Simulation summary

Within DFT-r2SCAN, an O atom (bonded to 2 In and 2 Zn at 1.92 to 2.16 Å) in amorphous InGaZnO_x (In/Ga/Zn molar ratio 5/1/6) (defect-free, melt-quenched sample 7) (remark: such values missed their lab check; a learned potential made the glass) is found to have a ¹⁷O quadrupolar coupling constant C_Q of 2.46 MHz and an EFG tensor asymmetry of 0.35.

Within HSE06 on r2SCAN geometries, an O atom (bonded to 3 In and 1 Zn; 3.29 Å from the defect) at an O vacancy with one H 3.8 Å away (charge -1; as H on metal; the missing O was bonded to 3 In and 1 Zn; the metals nearest to the vacant site are Zn at 1.8 Å, In at 1.8 Å, In at 2.2 Å, Zn at 2.9 Å and In at 3.2 Å) in amorphous InZnO_x (In/Zn = 2/1) (remark: such values missed their lab check; a learned potential made the glass; it may ionize in a larger cell; metals trap two of the electrons, and in HSE06 such forms are almost never as stable as charge +1) is found to have a ¹⁷O quadrupolar coupling constant C_Q of -1.19 MHz.

An O atom (bonded to 2 Ga and 1 Zn; 3.95 Å from the defect) at interstitial H (charge -1; as H on metal; nearest metals Ga at 1.6 Å, Ga at 2.7 Å, Ga at 3.2 Å, Ga at 3.2 Å and Zn at 3.4 Å) in amorphous GaZnO_x (Ga/Zn = 5/1) was studied in HSE06 on r2SCAN geometries (remark: such values missed their lab check; a learned potential made the glass; usually not the lowest form at this charge; includes a lasting rearrangement of the glass), where its ¹⁷O quadrupolar coupling constant C_Q equals 5.71 MHz.

Within HSE06 on r2SCAN geometries, an O atom (bonded to 3 In; 2.75 Å from the defect) at an O vacancy (charge +2; the missing O was bonded to 4 In; nearest metals In at 2.2 Å, In at 2.3 Å, In at 2.3 Å, In at 2.5 Å and In at 3.6 Å) in amorphous InGaO_x (In/Ga = 2/1) (remark: such values missed their lab check; a learned potential made the glass) is found to have a ¹⁷O quadrupolar coupling constant C_Q of 4.48 MHz.

Within LAK on r2SCAN geometries, an O atom (bonded to 2 In and 1 Ga; 2.60 Å from the defect) at an O vacancy holding two H (charge +2; as one H on metal and a hydroxyl; the missing O was bonded to 3 In and 1 Zn; nearest metals In at 2.0 Å, Zn at 2.3 Å, In at 2.4 Å, In at 2.8 Å and Zn at 2.8 Å) in amorphous InGaZnO_x (In/Ga/Zn molar ratio 2/1/3) (remark: such values missed their lab check; a learned potential made the glass) is found to have a ¹⁷O quadrupolar coupling constant C_Q of 4.08 MHz.

An O atom (bonded to 4 In; 3.21 Å from the defect) at an O vacancy with one H 2.5 Å away (charge -1; as H on metal; the missing O was bonded to 4 In; the metals nearest to the vacant site are In at 1.9 Å, In at 2.0 Å, In at 2.0 Å, In at 2.4 Å and In at 3.7 Å) in amorphous In-Ga-Zn oxide (In:Ga:Zn = 4:1:1) was studied in DFT-r2SCAN (remark: such values missed their lab check; a learned potential made the glass; the structure isn't a minimum in HSE06; it may ionize in a larger cell; metals trap two of the electrons, and in HSE06 such forms are almost never as stable as charge +1; includes a lasting rearrangement of the glass), where its ¹⁷O quadrupolar coupling constant C_Q equals -2.37 MHz and its EFG tensor asymmetry equals 0.76.

Within LAK on r2SCAN geometries, an O atom (bonded to 2 Ga and 1 Zn; 3.50 Å from the defect) at interstitial H (charge +1; as a hydroxyl; nearest metals Zn at 2.3 Å, Ga at 2.4 Å, Ga at 2.9 Å, Zn at 3.0 Å and Ga at 3.1 Å) in amorphous Ga-Zn oxide (Ga:Zn = 2:1) (remark: such values missed their lab check; a learned potential made the glass; includes a lasting rearrangement of the glass) is found to have a ¹⁷O quadrupolar coupling constant C_Q of 5.54 MHz.

An O atom (bonded to 4 Zn; 3.09 Å from the defect) at interstitial H (charge +1; as a hydroxyl; nearest metals Zn at 2.4 Å, Zn at 2.5 Å, Zn at 2.5 Å, Zn at 2.6 Å and Zn at 2.6 Å) in amorphous GaZnO_x (Ga/Zn = 1/5) was studied in HSE06 on r2SCAN geometries (remark: such values missed their lab check; a learned potential made the glass), where its ¹⁷O quadrupolar coupling constant C_Q equals 1.05 MHz.